We ran r²SCAN on an O atom (bonded to 1 Ga and 2 Zn; 3.03 Å from the defect) at an O vacancy (charge 0; the missing O was bonded to 1 In, 1 Ga and 2 Zn; nearest metals Zn at 1.8 Å, Ga at 1.9 Å, In at 2.0 Å, Zn at 2.5 Å and Zn at 3.7 Å) in amorphous InGaZnO4 (cooled at 270 K/ps) (remark: not checked against measurements; a learned potential made the glass; with the core hole its sign may differ) and found that its ΔEB(O 1s, initial state) with respect to the pristine-film O average is -0.27 eV and its initial-state O 1s core-level binding energy shift relative to the same atom in the defect-free structure is 0.26 eV.